{"formula": "beta-Ga2O3", "sg": "C2/m", "case": "Zn on Ga's site next to a vacancy of O, charge 0, spin 1/2, on the O site with 3 Ga at a mean 1.91 Å and the Ga site with 6 O at a mean 2.00 Å, about C1 symmetry, nucleus: O with 3 Ga at 1.84 to 1.95 Å, 1.85 Å from the atom with the most spin", "xc": "DFT-HSE06", "remark": "this charge is never the stable one", "¹⁷O isotropic hyperfine coupling constant [MHz]": -51.5, "anisotropic ¹⁷O hyperfine coupling constant b (A∥ = a + 2b) [MHz]": -10.4, "¹⁷O NQCC [MHz]": 6.71, "quadrupolar asymmetry parameter η_Q": 0.13, "atomic spin population (Voronoi partitioning) [electrons]": 0.064, "local s-channel spin population (PAW-sphere projection) [electrons]": 0.006}
{"formula": "MgO", "sg": "Fm-3m", "case": "Li on Mg's site next to Na on Mg's site, charge 0, spin 1, about C2v symmetry, nucleus: O with 5 Mg at 2.07 to 2.13 Å and 1 Li at 2.11 Å, 3.02 Å from the atom with the most spin, mean of 2 alike", "xc": "DD-PBE0 on HSE06 geometries", "remark": "HSE06, which gave the structure, may spread the hole too far", "¹⁷O isotropic hyperfine coupling constant [MHz]": -5.06, "anisotropic ¹⁷O hyperfine coupling constant b (A∥ = a + 2b) [MHz]": -4.61, "¹⁷O NQCC [MHz]": -1.16, "atomic spin population (Voronoi partitioning) [electrons]": 0.063}
{"formula": "α-Al2O3", "sg": "R-3c", "case": "complex formed by a fluorine dopant on an oxygen site and a carbon dopant on an aluminum site, charge +3, spin 1/2, about C1 symmetry, nucleus: O with 3 Al at 1.80 to 1.85 Å, 2.65 Å from the atom with the most spin", "xc": "DD-PBE0 on HSE06 geometries", "¹⁷O isotropic hyperfine coupling constant [MHz]": -6.33, "anisotropic ¹⁷O hyperfine coupling constant b (A∥ = a + 2b) [MHz]": -4.35, "¹⁷O NQCC [MHz]": 3.81, "atomic spin population (Voronoi partitioning) [electrons]": 0.022}
{"formula": "o-HfO2", "sg": "Pca2_1", "case": "tantalum dopant on a hafnium site, charge -1, spin 1, about C1 symmetry, nucleus: O with 3 Hf at 2.11 to 2.22 Å and 1 Ta at 2.19 Å, 2.19 Å from the atom with the most spin", "xc": "DFT-HSE06", "remark": "the electron may be partly the host's own", "¹⁷O isotropic hyperfine coupling constant [MHz]": 0.71, "anisotropic ¹⁷O hyperfine coupling constant b (A∥ = a + 2b) [MHz]": 2.11, "¹⁷O NQCC [MHz]": -1.62, "quadrupolar asymmetry parameter η_Q": 0.63, "atomic spin population (Voronoi partitioning) [electrons]": 0.073, "p contribution to the site's PAW-sphere spin magnetisation [electrons]": 0.014}
{"formula": "c-In2O3", "case": "phosphorus dopant on an oxygen site, charge +2, spin 1/2, about C1 symmetry, nucleus: O with 1 P at 1.61 Å and 2 In at 2.25 to 2.26 Å, 1.61 Å from the atom with the most spin", "xc": "r²SCAN on HSE06 geometries", "remark": "this charge is never the stable one; in a test radical the isotropic part was over 25% off the all-electron value", "¹⁷O isotropic hyperfine coupling constant [MHz]": -18.9, "anisotropic ¹⁷O hyperfine coupling constant b (A∥ = a + 2b) [MHz]": -17.8}
{"formula": "rutile (TiO2)", "case": "chromium dopant on a titanium site, charge 0, spin 1, about C2 symmetry, nucleus: O with 1 Cr at 1.76 Å and 2 Ti at 2.09 Å, 1.76 Å from the atom with the most spin", "xc": "r²SCAN on HSE06 geometries", "remark": "in a test radical the isotropic part was over 25% off the all-electron value", "¹⁷O isotropic hyperfine coupling constant [MHz]": 8.23, "anisotropic ¹⁷O hyperfine coupling constant b (A∥ = a + 2b) [MHz]": 9.06}
{"formula": "monoclinic ZrO2", "sg": "P2_1/c", "case": "platinum dopant on a zirconium site, charge +2, spin 1, about C1 symmetry, nucleus: O with 3 Zr at 2.05 to 2.20 Å, 2.76 Å from the atom with the most spin", "xc": "r²SCAN on HSE06 geometries", "remark": "a lower, rearranged state exists; in a test radical the isotropic part was over 25% off the all-electron value", "¹⁷O isotropic hyperfine coupling constant [MHz]": -4.93, "anisotropic ¹⁷O hyperfine coupling constant b (A∥ = a + 2b) [MHz]": -4.60}
{"formula": "cubic Y2O3", "case": "scandium dopant on an yttrium site, charge +1, spin 1/2, on the Y site with 6 O at a mean 2.28 Å, about C1 symmetry, nucleus: O with 4 Y at 2.23 to 2.35 Å, 2.98 Å from the atom with the most spin", "xc": "PBEsol on HSE06 geometries", "¹⁷O isotropic hyperfine coupling constant [MHz]": -2.09, "anisotropic ¹⁷O hyperfine coupling constant b (A∥ = a + 2b) [MHz]": -7.58, "¹⁷O NQCC [MHz]": -0.89, "atomic spin population (Voronoi partitioning) [electrons]": 0.050}